PET-OMat-S (machine-learned potential) gives Ge4S2SeTe [C2/m] a compression modulus of 59 GPa. DFT-PBEsol gives Mo6PtCu [Pm-3] a compression modulus of 274 GPa. DFT-PBEsol gives V3Hg [Pm-3n] a compression modulus of 181 GPa. vdW-DF-C09 predicts that CsNaHgTe2 [I-4m2] has a compression modulus of 21 GPa. PET-OMat-S (machine-learned potential) gives Sc2TiSe4 [Cmmm] a compression modulus of 62 GPa. DFT-PBEsol predicts that V2WC2 [R3m] has a compression modulus of 297 GPa. DFT-PBEsol predicts that YAlIn2N4 [P-42m] has a compression modulus of 142 GPa. PET-OMat-S (machine-learned potential) gives MgTiCu4In2 [P4/mmm] a compression modulus of 94 GPa. DFT-PBEsol gives MgPbSn2S3Se [Pm] a compression modulus of 44 GPa. EAM (force field) predicts that Co2Ni3Ag [P4/mmm] has a compression modulus of 139 GPa. PET-OMAD-S (machine-learned potential) predicts that SrAgCuGe2 [I-4m2] has a compression modulus of 71 GPa. PET-OMat-S (machine-learned potential) gives RhPtGe [F-43m] a compression modulus of 176 GPa.